Sn3SiGe4 (Cm), In atom occupying a Sn lattice site (site 1 of 3), site fraction 1/12 by PBE => a-axis lattice constant 15.70 Å, b lattice parameter 4.292 Å, lattice parameter c 7.405 Å, average bond length at the dopant site (4 nearest neighbors) 2.671 Å, relative change in volume per atom -0.261 %
AlCoIr2 (P-3m1), Fe atom occupying a Co lattice site, site fraction 1/8 by PBE => a-axis lattice constant 2.762 Å, lattice parameter c 8.265 Å, average bond length at the dopant site (12 nearest neighbors) 2.695 Å, relative change in volume per atom 0.203 %